First-principles data

The C_O-Ga_Zr complex in monoclinic ZrO₂ (space group P2₁/c) (charge 0, spin 1/2, on the O site with 3 Zr at a mean 2.09 Å, about C1 symmetry, nucleus: Zr with 7 O at 2.05 to 2.30 Å and 1 C at 2.76 Å, 2.76 Å from the atom with the most spin) was studied in DD-PBE0 on HSE06 geometries (remark: this charge is never the stable one), where its quadrupolar coupling constant of ⁹¹Zr equals -27.9 MHz and its Voronoi spin population of the atom equals 0.043 electrons.